DFT results

- a Si dangling bond (backed by two Si and one O) near the interface of HfSiO4 on Si(001), 0.7 Å into the Si from interface 1, the upper (001) face of Si against HfSiO4, total charge +1, reaction: Si-H → bare Si + H in a nearby bond: DFT-HSE06 (remark: one path at one site in one model; this method missed its lab check) energy of the transition state relative to the neutral passivated site alone and a hole at the valence edge of Si 2.41 eV, energy of the final state relative to the neutral passivated site alone and a hole at the valence edge of Si 1.62 eV